Computed values

Crystal & Space group & Case & Method & Remark & Result & expt. \\
\hline
YLuNb2O8 & P-1, No. 2 & superlattice with 2/2 periodicity & HSE & - & E_form -3.35 eV/atom & - \\
La2Y2GePTe2 & Cmmm, No. 65 & superlattice with 3/3 periodicity & PET-MAD-S 1.6 (machine-learned potential) & - & mean atomic volume 29.4 Å³ per atom & - \\
NiPtO4 & P-3m1, No. 164 & superlattice with 1/1 periodicity & HISS+SOC & - & computed energy gap 2.04 eV & - \\
MgFePt2 & Pmmm, No. 47 & - & PET-OMat-S (machine-learned potential) & - & mean atomic volume 15.0 Å³ per atom & - \\
Fe2Co2PtNi & P6mm, No. 183 & superlattice with 1/1 periodicity & PBEsol+SOC & - & D(E) averaged from about 0.4 eV below to about 0.4 eV above EF 1.103 states/eV per atom; highest spin magnetic moment among all atomic sites 2.297 Bohr magnetons; largest magnitude of the atomic orbital moment μL 0.069 Bohr magnetons & - \\
MnRhCoAl & F-43m, No. 216 & - & SevenNet-l3i5 (machine-learned potential) & - & bulk modulus B0 169 GPa & - \\
cubic CaTiO3 & Pm-3m, No. 221 & - & HSE & - & computed energy gap 3.40 eV & CaTiO3 (perovskite): band gap 3.5 eV (approximate value) \\
MoCr2 & Fd-3m, No. 227 & - & PET-MAD-S 1.6 (machine-learned potential) & - & mean atomic volume 12.7 Å³ per atom & - \\
CuAgAlFeS4 & I-4 & 1 + 1 superlattice & SevenNet-l3i5 (machine-learned potential) & not the ground state & bulk modulus B0 64 GPa & - \\
Mo3WTe2S2Se4 & Pm & 2 + 2 superlattice & rev-vdW-DF2 & - & E_form -0.59 eV/atom & - \\
Hf2NiCu3AlGa & P3m1, No. 156 & superlattice with 3/3 periodicity & PET-OMat-S (machine-learned potential) & - & mean atomic volume 15.0 Å³ per atom & - \\
InBAl4P2Sb4 & Pmm2, No. 25 & superlattice with 1/1 periodicity & PBEsol+D3(BJ) & doubtful: it includes the strain energy of another functional's geometry & E_form 0.06 eV/atom & - \\